First-principles data

Compound  Symmetry  System  Method  Remark  Result
m-HfO₂  -  (W_{Hf}–C_{O}) defect complex, charge -2, spin 1, on the O site with 4 Hf at a mean 2.20 Å, about C1 symmetry, nucleus: O with 3 Hf at 2.10 to 2.23 Å and 1 W at 2.17 Å, 2.17 Å from the atom with the most spin  r2SCAN on HSE06 geometries  -  ¹⁷O quadrupole coupling constant -1.78 MHz; spin density integrated over the atom's Voronoi cell 0.054 electrons
α-Al2O3  R-3c  Ga on Al's site next to interstitial Cu, charge +3, spin 1, about C1 symmetry, nucleus: O with 4 Al at 1.91 to 2.12 Å and 1 Cu at 1.92 Å, 1.92 Å from the atom with the most spin, the higher in isotropic coupling's size of 2 such  r2SCAN on HSE06 geometries  -  ¹⁷O quadrupole coupling constant -3.43 MHz; spin density integrated over the atom's Voronoi cell 0.162 electrons
monoclinic O₂Zr  P2₁/c  (Si_{Zr}–Nb_{Zr}) defect complex, charge -1, spin 1, about C1 symmetry, nucleus: O with 3 Zr at 2.14 to 2.22 Å and 1 Nb at 2.21 Å, 2.21 Å from the atom with the most spin  r2SCAN on HSE06 geometries  -  ¹⁷O quadrupole coupling constant -1.24 MHz; spin density integrated over the atom's Voronoi cell 0.053 electrons
hafnon (HfO₄Si)  -  Fe_{Hf} defect, charge -1, spin 5/2, about D2d symmetry, nucleus: O with 1 Si at 1.62 Å, 1 Fe at 2.07 Å and 1 Hf at 2.23 Å, 2.07 Å from the atom with the most spin, mean of 4 alike  DD-PBE0 on HSE06 geometries  the sign means little, as η is near 1  ¹⁷O quadrupole coupling constant 3.26 MHz